Computed values

We ran DFT (r2SCAN) on the (001) surface of FeB4 in Pnnm (7.5 Å film) and found that its magnetic moment per atom is 0.09 μ_B/atom.
We ran BLYP on a (010) slab of O′3-type Na<sub>3</sub>SbCo<sub>2</sub>O<sub>6</sub> (9.1 Å film) and found that its magnetic moment per atom is 0.50 μ_B/atom.
When As1 Np1 S1 in P4/nmm, no. 129 is calculated with DFT (r2SCAN), the magnetic moment per atom is 1.27 μ_B/atom.
When a (11-20) slab of Co1 Cu4 Ni1 in P3m1, no. 156 (6.2 Å film) is calculated with hybrid DFT (HSE06), the magnetic moment per atom is 0.49 μ_B/atom.
When Al2 In1 Mn1 S8 Zn2 in C2/m, no. 12 is calculated with hybrid DFT (HSE06), the magnetic moment per atom is 0.29 μ_B/atom.
We ran DFT (r2SCAN) on Ba1 Te4 U1 in C2/m, no. 12 and found that its magnetic moment per atom is 0.44 μ_B/atom.
We ran r2SCAN+SOC on Cr1 Fr1 Se2 in R-3m, no. 166 and found that its magnetic moment per atom is 0.75 μ_B/atom.
When Cr3 Fe2 Ir4 in Immm, no. 71 is calculated with mBEEF (remark: not the ground state), the magnetic moment per atom is 1.30 μ_B/atom.
When a (001) film of Rh2Ni3 (about 13 Å thick ({110} on the underlying cubic axes)) is calculated with DFT (PBEsol) (remark: doubtful), the magnetic moment per atom is 0.56 μ_B/atom.
When manganese(II) nitride in R-3c, no. 167 is calculated with PBEsol+SOC, the magnetic moment per atom is 1.15 μ_B/atom.
When C2 Cr1 Ta1 in P4/mmm, no. 123 is calculated with DFT (PBEsol), the magnetic moment per atom is 0.49 μ_B/atom.
We ran DFT (r2SCAN) on a (001) slab of Ni5 P1 Pt6 in Immm, no. 71 (11.5 Å film) and found that its magnetic moment per atom is 0.48 μ_B/atom.